Relaxed structures from a DFT study of an adatom of Cl on free-standing monolayer ZrNCl (β)

They can include metastable forms and reference structures, such as a clean host or a free molecule. Learned potentials proposed many of the starting structures, and made any amorphous part.

A slab (Cl55N54Zr54, charge +1), relaxed in r2SCAN+rVV10:
163
Lattice="16.2167 9.3627 0 -16.2167 9.3627 0 0 0 22" pbc="T T F"
Cl -0.006 2.072 6.836
Cl 3.614 2.087 6.826
Cl -9.022 5.209 6.828
Cl -5.407 5.201 6.828
Cl -1.802 5.175 6.84
Cl 1.806 5.196 6.83
Cl 5.43 5.208 6.835
Cl -10.814 8.329 6.83
Cl -7.208 8.329 6.829
Cl -3.604 8.313 6.829
Cl -0.001 8.308 6.828
Cl 3.609 8.319 6.829
Cl 7.221 8.32 6.839
Cl 10.831 8.316 6.849
Cl -1.806 11.437 6.826
Cl 1.8 11.443 6.828
Cl 5.397 11.449 6.829
Cl 9.002 11.443 6.826
Cl 12.615 11.43 6.839
Cl -8.991 11.461 6.835
Cl -5.4 11.456 6.839
Cl -3.599 14.585 6.849
Cl -0.01 14.573 6.839
Cl 3.58 14.578 6.84
Cl 1.791 17.685 6.836
Cl 9.06 5.231 6.865
Cl 14.409 8.319 6.854
Zr 1.825 1.054 8.612
Zr -7.222 4.174 8.619
Zr -3.606 4.156 8.632
Zr 0.003 4.153 8.632
Zr 3.618 4.169 8.624
Zr 7.224 4.171 8.638
Zr -12.619 7.289 8.632
Zr -9.015 7.292 8.623
Zr -5.409 7.279 8.623
Zr -1.801 7.27 8.626
Zr 1.807 7.273 8.623
Zr 5.416 7.286 8.628
Zr -10.797 10.412 8.624
Zr -7.199 10.411 8.628
Zr -3.607 10.389 8.624
Zr 0.004 10.385 8.619
Zr 3.599 10.402 8.623
Zr 7.193 10.408 8.624
Zr 10.781 10.422 8.616
Zr 14.414 10.401 8.642
Zr -1.801 13.488 8.616
Zr 1.796 13.524 8.632
Zr 5.396 13.53 8.626
Zr -0.002 16.646 8.642
Zr 9.03 7.291 8.655
Zr 12.638 7.297 8.653
Zr -5.388 13.538 8.655
N 0.015 0.009 9.087
N -5.417 3.136 9.079
N -1.802 3.09 9.106
N 1.811 3.128 9.082
N 5.421 3.13 9.087
N -7.216 6.25 9.08
N -3.606 6.232 9.085
N 0.003 6.228 9.086
N 3.615 6.244 9.083
N -10.822 6.251 9.086
N 7.229 6.253 9.097
N -12.602 9.367 9.081
N -9.002 9.372 9.083
N -5.407 9.358 9.083
N -1.802 9.351 9.082
N 1.804 9.352 9.08
N 5.401 9.364 9.083
N 8.997 9.363 9.089
N 12.588 9.375 9.101
N -7.187 12.497 9.097
N -3.61 12.473 9.089
N 0.008 12.467 9.079
N 3.594 12.487 9.085
N 7.197 12.489 9.082
N -1.804 15.577 9.101
N 1.775 15.62 9.106
N 10.882 6.283 9.15
N 1.826 1.054 10.783
N -0.002 4.146 10.803
N -7.222 4.173 10.79
N -3.601 4.15 10.801
N 3.613 4.164 10.794
N 7.219 4.168 10.805
N -9.017 7.29 10.792
N -5.407 7.277 10.792
N -1.801 7.269 10.795
N 1.805 7.272 10.793
N 5.413 7.284 10.796
N 9.033 7.283 10.818
N -10.804 10.41 10.794
N -7.202 10.409 10.796
N -3.603 10.388 10.795
N 0.003 10.384 10.79
N 3.598 10.405 10.792
N 7.195 10.411 10.795
N 10.767 10.436 10.786
N 14.414 10.356 10.847
N -5.394 13.544 10.818
N -1.795 13.47 10.786
N 1.794 13.532 10.801
N 5.395 13.532 10.795
N -0.041 16.667 10.847
N 3.59 16.651 10.802
N 12.71 7.338 10.937
Zr 0.05 0.029 11.213
Zr 1.818 3.134 11.25
Zr -7.216 6.251 11.249
Zr -12.594 9.37 11.25
Zr 1.805 9.35 11.249
Zr 12.553 9.432 11.224
Zr -1.772 15.518 11.224
Zr -5.429 3.148 11.25
Zr -1.801 3.119 11.269
Zr 5.416 3.127 11.254
Zr -10.815 6.248 11.252
Zr -3.606 6.238 11.252
Zr 0.003 6.236 11.252
Zr 3.612 6.244 11.252
Zr 7.214 6.247 11.262
Zr 10.828 6.251 11.309
Zr -1.801 9.347 11.25
Zr -9.003 9.369 11.252
Zr -5.407 9.354 11.252
Zr 5.397 9.366 11.252
Zr 8.983 9.375 11.26
Zr 0.012 12.45 11.251
Zr -7.2 12.487 11.262
Zr -3.607 12.455 11.26
Zr 3.599 12.484 11.252
Zr 7.194 12.493 11.25
Zr 1.801 15.606 11.268
Cl 3.606 2.082 13.05
Cl -9.019 5.209 13.048
Cl -5.412 5.203 13.05
Cl -7.209 8.323 13.049
Cl -3.603 8.311 13.049
Cl 0.002 8.31 13.048
Cl 3.603 8.321 13.049
Cl 1.799 11.437 13.05
Cl 5.396 11.45 13.049
Cl -0.002 2.048 13.057
Cl -1.801 5.188 13.054
Cl 1.805 5.194 13.05
Cl 5.411 5.205 13.053
Cl 9.022 5.209 13.07
Cl -14.443 8.337 13.057
Cl -10.816 8.329 13.05
Cl 7.202 8.331 13.054
Cl 10.78 8.361 13.069
Cl -9.004 11.446 13.053
Cl -5.401 11.434 13.054
Cl -1.796 11.423 13.052
Cl 12.6 11.438 13.063
Cl 8.995 11.459 13.052
Cl -3.586 14.517 13.069
Cl -0.011 14.557 13.063
Cl 3.592 14.572 13.054
Cl 14.159 8.173 13.372
Cl -1.225 18.007 15.174

A slab (Cl55N54Zr54, charge +1), relaxed in rev-vdW-DF2:
163
Lattice="16.242 9.3773 0 -16.242 9.3773 0 0 0 22" pbc="T T F"
Cl -3.611 8.332 7.445
Cl 0.002 8.315 7.445
Cl 3.607 8.315 7.445
Cl 7.22 8.332 7.445
Cl -5.403 11.472 7.447
Cl -1.799 11.467 7.448
Cl 1.805 11.457 7.443
Cl 5.408 11.466 7.448
Cl 9.012 11.472 7.447
Cl -3.608 2.085 7.455
Cl 0.014 2.059 7.486
Cl -9.057 5.232 7.468
Cl -5.431 5.216 7.451
Cl -1.802 5.192 7.457
Cl 1.805 5.159 7.474
Cl 5.412 5.192 7.457
Cl -14.437 8.339 7.507
Cl -10.852 8.341 7.482
Cl -7.231 8.339 7.453
Cl 10.84 8.339 7.453
Cl -12.646 11.437 7.486
Cl -9.025 11.462 7.455
Cl -7.201 14.593 7.451
Cl -3.575 14.61 7.468
Cl 0.011 14.61 7.473
Cl 3.599 14.61 7.473
Cl -1.781 17.718 7.482
Zr -3.622 4.175 9.248
Zr 7.231 4.175 9.248
Zr -5.421 7.298 9.245
Zr -1.807 7.283 9.243
Zr 1.805 7.277 9.249
Zr 5.416 7.283 9.243
Zr 9.031 7.298 9.245
Zr -7.202 10.429 9.242
Zr -3.601 10.42 9.241
Zr -0.001 10.401 9.239
Zr 3.61 10.401 9.239
Zr 7.21 10.42 9.241
Zr 10.811 10.429 9.242
Zr 1.805 13.515 9.242
Zr -1.825 1.054 9.262
Zr -7.233 4.177 9.25
Zr 0 4.151 9.272
Zr 3.609 4.151 9.272
Zr -12.641 7.303 9.299
Zr -9.036 7.302 9.268
Zr 12.645 7.302 9.268
Zr -14.437 10.401 9.31
Zr -10.808 10.431 9.262
Zr -1.794 13.548 9.259
Zr 5.403 13.548 9.259
Zr -5.4 13.554 9.25
Zr 0.009 16.681 9.299
N -5.428 3.135 9.704
N -1.813 3.13 9.718
N 5.422 3.13 9.718
N -0.002 6.235 9.708
N 3.611 6.235 9.708
N -7.236 6.263 9.712
N -3.618 6.254 9.701
N 7.228 6.254 9.701
N 10.846 6.263 9.712
N -9.007 9.384 9.712
N -5.406 9.381 9.698
N -1.804 9.367 9.696
N 1.805 9.362 9.698
N 5.414 9.367 9.696
N 9.015 9.381 9.698
N 12.616 9.384 9.712
N -7.205 12.512 9.704
N -3.596 12.508 9.706
N -0.003 12.489 9.702
N 3.613 12.489 9.702
N 7.205 12.508 9.706
N -1.77 15.647 9.747
N 1.805 15.608 9.74
N 5.379 15.647 9.747
N -0.017 0.012 9.757
N 1.805 3.075 9.763
N -12.616 9.389 9.756
N -7.233 4.177 11.422
N -3.625 4.176 11.421
N 0.003 4.16 11.438
N 3.606 4.16 11.437
N 7.234 4.176 11.422
N -9.042 7.303 11.443
N -5.422 7.298 11.417
N -1.807 7.286 11.415
N 1.805 7.281 11.42
N 5.417 7.286 11.415
N 9.031 7.298 11.417
N 12.651 7.303 11.444
N -10.787 10.433 11.443
N -7.196 10.432 11.416
N -3.6 10.421 11.413
N 0 10.401 11.413
N 3.609 10.401 11.413
N 7.21 10.421 11.413
N 10.806 10.432 11.416
N 14.397 10.432 11.443
N -1.795 13.548 11.431
N 1.805 13.496 11.414
N 5.404 13.548 11.43
N -5.4 13.554 11.422
N -12.68 7.32 11.525
N 0.047 16.697 11.525
N -14.437 10.347 11.556
Zr -5.432 3.138 11.876
Zr -1.827 3.148 11.889
Zr 1.805 3.124 11.923
Zr 5.436 3.148 11.889
Zr -0.003 6.249 11.878
Zr 3.613 6.249 11.878
Zr -7.223 6.258 11.881
Zr -3.618 6.258 11.874
Zr 7.228 6.258 11.874
Zr 10.833 6.258 11.881
Zr -12.568 9.411 11.892
Zr -8.979 9.395 11.877
Zr -5.4 9.381 11.872
Zr -1.805 9.366 11.87
Zr 1.805 9.36 11.871
Zr 5.414 9.366 11.87
Zr 9.009 9.381 11.872
Zr 12.589 9.395 11.877
Zr 16.178 9.411 11.892
Zr -7.201 12.515 11.876
Zr -3.603 12.5 11.876
Zr -0.006 12.469 11.876
Zr 3.615 12.469 11.876
Zr 7.213 12.5 11.876
Zr 1.805 15.545 11.857
Zr -1.8 15.618 11.906
Zr 5.409 15.618 11.906
Cl -0.051 2.14 13.7
Cl 3.661 2.141 13.7
Cl -5.426 5.218 13.677
Cl -1.819 5.22 13.679
Cl 1.805 5.209 13.689
Cl 5.429 5.22 13.679
Cl 9.036 5.218 13.677
Cl -7.206 8.345 13.68
Cl -3.609 8.337 13.673
Cl -0.001 8.327 13.674
Cl 3.611 8.327 13.674
Cl 7.218 8.337 13.673
Cl 10.815 8.345 13.68
Cl -1.8 11.449 13.675
Cl 1.805 11.438 13.675
Cl 5.41 11.45 13.675
Cl -8.995 11.472 13.684
Cl -5.4 11.465 13.675
Cl 9.009 11.465 13.675
Cl 12.604 11.472 13.684
Cl 0.018 14.548 13.691
Cl 3.592 14.548 13.69
Cl -3.6 14.583 13.687
Cl 7.209 14.584 13.686
Cl -10.738 8.322 13.757
Cl 14.348 8.322 13.757
Cl -13.389 8.427 14.557
Cl 0.757 17.804 14.557

A slab (Cl55N54Zr54, net moment 1 μB), relaxed in r2SCAN+rVV10:
163
Lattice="16.2167 9.3627 0 -16.2167 9.3627 0 0 0 22" pbc="T T F"
Cl 0 2.076 6.592
Cl -5.406 5.198 6.592
Cl -1.802 5.196 6.593
Cl 1.803 5.198 6.592
Cl 5.408 5.198 6.593
Cl -10.812 8.318 6.593
Cl -7.208 8.319 6.592
Cl -3.604 8.318 6.591
Cl 0 8.318 6.591
Cl 3.605 8.319 6.592
Cl 7.208 8.318 6.593
Cl 10.812 8.318 6.593
Cl -12.612 11.44 6.592
Cl -9.008 11.441 6.593
Cl -5.406 11.44 6.592
Cl -1.802 11.439 6.59
Cl 1.803 11.44 6.592
Cl 5.404 11.441 6.593
Cl 9.008 11.44 6.592
Cl 12.613 11.439 6.592
Cl -7.204 14.563 6.595
Cl -3.604 14.561 6.593
Cl 0 14.561 6.592
Cl 3.6 14.563 6.595
Cl 7.205 14.561 6.593
Cl -1.802 17.68 6.595
Cl 1.801 17.681 6.593
Zr -3.604 4.157 8.396
Zr 0 4.157 8.396
Zr 3.605 4.158 8.396
Zr -9.01 7.279 8.396
Zr -5.406 7.278 8.395
Zr -1.802 7.278 8.395
Zr 1.802 7.278 8.395
Zr 5.406 7.279 8.396
Zr 9.011 7.279 8.398
Zr -14.412 10.401 8.393
Zr -10.81 10.399 8.396
Zr -7.207 10.4 8.396
Zr -3.605 10.397 8.395
Zr 0.001 10.397 8.395
Zr 3.603 10.4 8.396
Zr 7.206 10.399 8.396
Zr 10.808 10.401 8.394
Zr 14.415 10.399 8.397
Zr -9.009 13.521 8.397
Zr -5.405 13.521 8.398
Zr -1.802 13.514 8.391
Zr 1.801 13.521 8.398
Zr 5.405 13.521 8.397
Zr 9.008 13.521 8.396
Zr -3.602 16.643 8.398
Zr -0.002 16.643 8.398
Zr 3.602 16.642 8.398
N 1.802 3.118 8.849
N -3.604 6.238 8.849
N 0 6.238 8.849
N -5.406 9.358 8.85
N -1.802 9.359 8.849
N 1.802 9.358 8.85
N -3.605 12.478 8.849
N 0.001 12.478 8.849
N 10.811 12.481 8.849
N -1.802 15.595 8.849
N -1.802 3.114 8.852
N -7.209 6.238 8.85
N 3.605 6.238 8.85
N 7.209 6.239 8.852
N -16.214 9.361 8.85
N -12.611 9.358 8.85
N -9.009 9.359 8.851
N 5.405 9.359 8.851
N 9.008 9.358 8.85
N 12.61 9.361 8.85
N -10.81 12.48 8.851
N -7.206 12.481 8.851
N 3.602 12.481 8.851
N 7.206 12.48 8.851
N -5.4 15.604 8.855
N 1.796 15.604 8.855
N 5.404 15.602 8.852
N -3.603 4.158 10.562
N -0.001 4.158 10.562
N 3.604 4.158 10.563
N -9.01 7.279 10.564
N -5.406 7.278 10.563
N -1.802 7.278 10.563
N 1.802 7.278 10.563
N 5.406 7.279 10.564
N 9.012 7.278 10.565
N -14.41 10.402 10.561
N -10.81 10.399 10.564
N -7.207 10.4 10.564
N -3.604 10.397 10.562
N 0 10.397 10.562
N 3.603 10.4 10.564
N 7.206 10.399 10.564
N 10.806 10.402 10.561
N 14.415 10.393 10.566
N -9.009 13.521 10.565
N -5.405 13.522 10.565
N -1.802 13.511 10.559
N 1.801 13.522 10.565
N 5.405 13.521 10.565
N 9.008 13.521 10.564
N -3.594 16.645 10.571
N -0.01 16.645 10.571
N 3.601 16.641 10.565
Zr 0.008 0.005 11.015
Zr -5.405 3.119 11.019
Zr -1.802 3.116 11.021
Zr 1.802 3.119 11.019
Zr -7.208 6.238 11.019
Zr -3.604 6.238 11.018
Zr 0 6.238 11.018
Zr 3.604 6.238 11.018
Zr 7.208 6.238 11.02
Zr -12.611 9.359 11.02
Zr -9.009 9.359 11.019
Zr -5.406 9.358 11.018
Zr -1.802 9.358 11.017
Zr 1.802 9.358 11.018
Zr 5.405 9.359 11.019
Zr 9.007 9.359 11.02
Zr 12.605 9.367 11.015
Zr -10.811 12.48 11.019
Zr -7.207 12.48 11.019
Zr -3.605 12.476 11.018
Zr 0.002 12.476 11.018
Zr 3.603 12.48 11.019
Zr 7.207 12.48 11.019
Zr -5.403 15.603 11.023
Zr -1.802 15.584 11.01
Zr 1.799 15.603 11.023
Zr 5.405 15.601 11.02
Cl 0.003 2.077 12.814
Cl -5.405 5.198 12.82
Cl -1.802 5.197 12.82
Cl 1.802 5.198 12.82
Cl 5.406 5.198 12.821
Cl -10.812 8.319 12.822
Cl -7.207 8.319 12.821
Cl -3.604 8.318 12.82
Cl 0 8.318 12.82
Cl 3.603 8.319 12.821
Cl 7.208 8.319 12.822
Cl 10.815 8.322 12.82
Cl -12.613 11.44 12.821
Cl -9.009 11.44 12.821
Cl -5.405 11.439 12.821
Cl -1.802 11.438 12.82
Cl 1.801 11.439 12.821
Cl 5.405 11.44 12.821
Cl 9.009 11.44 12.821
Cl 12.61 11.439 12.814
Cl -7.205 14.561 12.822
Cl -3.6 14.558 12.82
Cl -0.004 14.558 12.82
Cl 3.601 14.561 12.822
Cl 7.207 14.561 12.821
Cl -1.802 17.681 12.836
Cl 1.798 17.685 12.82
Cl 14.444 9.295 15.41

A slab (Cl55N54Zr54, net moment 1 μB), relaxed in rev-vdW-DF2:
163
Lattice="16.242 9.3773 0 -16.242 9.3773 0 0 0 22" pbc="T T F"
Cl -3.609 2.083 6.59
Cl -0.002 2.083 6.589
Cl 3.61 2.084 6.587
Cl -9.026 5.21 6.59
Cl -5.414 5.209 6.59
Cl -1.805 5.203 6.593
Cl 1.803 5.21 6.589
Cl 5.414 5.21 6.588
Cl 9.025 5.211 6.59
Cl -10.829 8.334 6.589
Cl -7.219 8.334 6.589
Cl -3.609 8.332 6.59
Cl -0.001 8.333 6.59
Cl 3.608 8.336 6.589
Cl 7.218 8.336 6.589
Cl 10.828 8.335 6.589
Cl 14.438 8.336 6.592
Cl -9.023 11.461 6.588
Cl -5.414 11.46 6.589
Cl -1.805 11.459 6.589
Cl 1.804 11.462 6.59
Cl 5.412 11.463 6.59
Cl 9.022 11.462 6.589
Cl -3.609 14.587 6.589
Cl 0 14.588 6.59
Cl 3.604 14.589 6.593
Cl 1.803 17.712 6.589
Zr 1.811 1.045 8.39
Zr -7.22 4.168 8.396
Zr -3.609 4.165 8.398
Zr -0.001 4.166 8.398
Zr 3.61 4.17 8.394
Zr 7.219 4.168 8.395
Zr -12.635 7.293 8.398
Zr -9.025 7.293 8.396
Zr -5.414 7.292 8.396
Zr -1.805 7.292 8.397
Zr 1.804 7.292 8.396
Zr 5.414 7.294 8.395
Zr 9.023 7.293 8.396
Zr 12.632 7.293 8.396
Zr -10.826 10.419 8.394
Zr -7.218 10.419 8.395
Zr -3.61 10.417 8.396
Zr 0 10.417 8.396
Zr 3.608 10.42 8.396
Zr 7.217 10.419 8.396
Zr 10.823 10.421 8.392
Zr 14.436 10.416 8.397
Zr -5.414 13.545 8.396
Zr -1.805 13.54 8.392
Zr 1.803 13.546 8.398
Zr 5.412 13.545 8.397
Zr -0.003 16.671 8.397
N 0.006 0.003 8.847
N -5.415 3.127 8.848
N 1.805 3.128 8.846
N 5.414 3.126 8.847
N -3.61 6.249 8.85
N -0.001 6.249 8.849
N -10.831 6.252 8.849
N -7.22 6.252 8.848
N 3.609 6.252 8.847
N 7.218 6.251 8.847
N 10.831 6.253 8.85
N -12.63 9.376 8.846
N -9.023 9.377 8.847
N -5.414 9.376 8.848
N -1.805 9.376 8.849
N 1.804 9.376 8.848
N 5.412 9.378 8.848
N 9.021 9.376 8.847
N 12.628 9.379 8.848
N -7.219 12.503 8.847
N -3.611 12.501 8.847
N 0.001 12.501 8.848
N 3.607 12.504 8.85
N 7.217 12.503 8.849
N -1.805 15.624 8.848
N -1.805 3.116 8.854
N 1.796 15.633 8.854
N 1.814 1.047 10.561
N -7.22 4.168 10.567
N -3.608 4.165 10.569
N -0.002 4.165 10.568
N 3.61 4.169 10.565
N 7.218 4.167 10.565
N -9.025 7.293 10.566
N -5.414 7.292 10.567
N -1.805 7.292 10.568
N 1.804 7.292 10.566
N 5.414 7.294 10.566
N 9.023 7.292 10.565
N 12.638 7.297 10.569
N -10.826 10.419 10.565
N -7.218 10.419 10.566
N -3.61 10.418 10.566
N 0 10.418 10.567
N 3.608 10.42 10.567
N 7.217 10.419 10.566
N 10.821 10.423 10.563
N 14.438 10.406 10.575
N -5.415 13.546 10.565
N -1.805 13.537 10.563
N 1.803 13.548 10.568
N 5.413 13.545 10.568
N -0.011 16.678 10.575
N 3.606 16.67 10.568
Zr 0.016 0.009 11.009
Zr -5.416 3.127 11.021
Zr -1.805 3.121 11.026
Zr 1.807 3.129 11.019
Zr 5.415 3.126 11.019
Zr -10.829 6.251 11.021
Zr -7.22 6.252 11.02
Zr -3.61 6.25 11.021
Zr -0.001 6.25 11.021
Zr 3.61 6.252 11.019
Zr 7.219 6.251 11.019
Zr 10.829 6.252 11.023
Zr -12.628 9.377 11.019
Zr -9.022 9.377 11.019
Zr -5.414 9.376 11.02
Zr -1.805 9.377 11.02
Zr 1.804 9.376 11.02
Zr 5.413 9.377 11.02
Zr 9.021 9.376 11.02
Zr 12.618 9.381 11.016
Zr -7.219 12.503 11.019
Zr -3.612 12.502 11.02
Zr 0 12.501 11.021
Zr 3.608 12.503 11.021
Zr 7.218 12.503 11.02
Zr -1.809 15.615 11.016
Zr 1.801 15.63 11.026
Cl 0.004 2.08 12.823
Cl 3.611 2.085 12.824
Cl -9.025 5.21 12.825
Cl -5.414 5.209 12.825
Cl -1.805 5.207 12.826
Cl 1.805 5.209 12.825
Cl 5.414 5.209 12.824
Cl 9.024 5.21 12.824
Cl -14.438 8.34 12.823
Cl -10.828 8.336 12.825
Cl -7.219 8.335 12.825
Cl -3.61 8.334 12.825
Cl 0 8.334 12.825
Cl 3.609 8.335 12.825
Cl 7.218 8.335 12.824
Cl 10.827 8.338 12.817
Cl 14.438 8.336 12.838
Cl -9.023 11.461 12.824
Cl -5.415 11.461 12.824
Cl -1.805 11.46 12.824
Cl 1.804 11.461 12.825
Cl 5.413 11.461 12.825
Cl 9.022 11.461 12.824
Cl 12.631 11.455 12.823
Cl -3.608 14.584 12.817
Cl -0.006 14.589 12.823
Cl 3.607 14.588 12.826
Cl -2.55 17.28 15.413

A slab (Cl55N54Zr54, charge -1), relaxed in rev-vdW-DF2:
163
Lattice="16.242 9.3773 0 -16.242 9.3773 0 0 0 22" pbc="T T F"
Cl -3.608 2.083 6.545
Cl -0.001 2.083 6.545
Cl 3.608 2.082 6.546
Cl -9.018 5.207 6.546
Cl -5.412 5.21 6.546
Cl -1.805 5.213 6.544
Cl 1.803 5.21 6.546
Cl 5.409 5.207 6.546
Cl 9.018 5.207 6.543
Cl -14.434 8.334 6.544
Cl -10.823 8.332 6.543
Cl -7.216 8.335 6.545
Cl -3.609 8.342 6.543
Cl 0 8.342 6.543
Cl 3.607 8.335 6.545
Cl 7.213 8.332 6.543
Cl 10.825 8.334 6.544
Cl 14.437 8.337 6.545
Cl -9.025 11.459 6.545
Cl -5.415 11.464 6.545
Cl -1.805 11.467 6.545
Cl 1.806 11.464 6.545
Cl 5.415 11.459 6.545
Cl 9.024 11.459 6.546
Cl -3.611 14.589 6.546
Cl 0.001 14.589 6.546
Cl 3.615 14.584 6.543
Zr -1.805 1.042 8.364
Zr -7.212 4.164 8.364
Zr -3.606 4.168 8.363
Zr -0.004 4.168 8.363
Zr 3.602 4.164 8.364
Zr 7.213 4.165 8.361
Zr -12.628 7.291 8.36
Zr -9.019 7.29 8.361
Zr -5.411 7.295 8.361
Zr -1.805 7.299 8.359
Zr 1.801 7.295 8.361
Zr 5.409 7.29 8.361
Zr 9.019 7.291 8.36
Zr 12.63 7.297 8.363
Zr -14.439 10.416 8.363
Zr -10.829 10.416 8.361
Zr -7.219 10.419 8.361
Zr -3.609 10.425 8.361
Zr 0 10.425 8.361
Zr 3.609 10.419 8.361
Zr 7.219 10.416 8.361
Zr 10.829 10.416 8.363
Zr -5.417 13.547 8.361
Zr 1.807 13.547 8.361
Zr 5.419 13.542 8.361
Zr -1.805 13.553 8.364
Zr 0.002 16.674 8.363
N 0 0 8.81
N -5.408 3.122 8.809
N -1.805 3.126 8.81
N 1.798 3.122 8.809
N 5.41 3.122 8.808
N -10.822 6.248 8.807
N -7.214 6.25 8.808
N 3.604 6.25 8.808
N 7.212 6.248 8.807
N -3.607 6.258 8.806
N -0.002 6.258 8.806
N 10.822 6.251 8.806
N -12.629 9.373 8.806
N -9.021 9.375 8.808
N -5.413 9.381 8.808
N -1.805 9.385 8.807
N 1.803 9.381 8.808
N 5.412 9.375 8.808
N 9.019 9.372 8.806
N 12.633 9.378 8.81
N -7.222 12.503 8.808
N -3.61 12.509 8.808
N 0.001 12.509 8.808
N 3.613 12.503 8.808
N 7.223 12.5 8.808
N -1.805 15.636 8.809
N 1.811 15.628 8.806
N -1.804 1.042 10.525
N -7.214 4.165 10.53
N -3.607 4.178 10.525
N -0.003 4.178 10.525
N 3.605 4.165 10.53
N 7.214 4.165 10.53
N -12.625 7.289 10.528
N -9.018 7.291 10.53
N -5.413 7.297 10.529
N -1.805 7.303 10.527
N 1.803 7.297 10.529
N 5.409 7.291 10.53
N 9.015 7.289 10.527
N 12.623 7.291 10.525
N -14.43 10.412 10.525
N -10.826 10.416 10.529
N -7.219 10.419 10.53
N -3.61 10.425 10.53
N 0 10.425 10.53
N 3.609 10.419 10.53
N 7.216 10.416 10.529
N 10.82 10.412 10.525
N -5.418 13.545 10.529
N 1.808 13.545 10.529
N 5.418 13.542 10.53
N -1.805 13.551 10.53
N 0.01 16.668 10.525
Zr -0.004 0.003 10.994
Zr -5.399 3.117 10.987
Zr -1.805 3.121 10.994
Zr 1.79 3.118 10.987
Zr 5.407 3.123 10.982
Zr -10.823 6.249 10.98
Zr -7.213 6.247 10.982
Zr 3.603 6.247 10.982
Zr 7.214 6.249 10.98
Zr -3.606 6.252 10.982
Zr -0.004 6.252 10.982
Zr 10.826 6.255 10.982
Zr -12.634 9.374 10.982
Zr -9.023 9.375 10.981
Zr -5.412 9.379 10.981
Zr -1.805 9.383 10.98
Zr 1.803 9.379 10.981
Zr 5.413 9.375 10.981
Zr 9.025 9.374 10.982
Zr 12.637 9.38 10.994
Zr -7.221 12.504 10.981
Zr -3.608 12.511 10.981
Zr -0.001 12.511 10.981
Zr 3.612 12.504 10.981
Zr 7.226 12.5 10.982
Zr -1.805 15.646 10.987
Zr 1.807 15.632 10.982
Cl -3.618 2.089 12.76
Cl 0.009 2.089 12.761
Cl -9.02 5.208 12.791
Cl -5.412 5.213 12.788
Cl -1.805 5.219 12.786
Cl 1.803 5.214 12.788
Cl 5.411 5.208 12.791
Cl 9.017 5.207 12.79
Cl -14.429 8.331 12.786
Cl -10.822 8.332 12.79
Cl -7.217 8.336 12.791
Cl -3.609 8.342 12.79
Cl 0 8.342 12.79
Cl 3.607 8.336 12.791
Cl 7.213 8.332 12.79
Cl 10.82 8.331 12.786
Cl -12.63 11.458 12.788
Cl -9.024 11.459 12.791
Cl -5.415 11.463 12.791
Cl -1.805 11.465 12.791
Cl 1.806 11.463 12.791
Cl 5.414 11.459 12.791
Cl 9.021 11.458 12.788
Cl -3.613 14.587 12.788
Cl 0.004 14.587 12.788
Cl 3.615 14.584 12.79
Cl -1.805 17.703 12.761
Cl 14.417 10.427 15.457
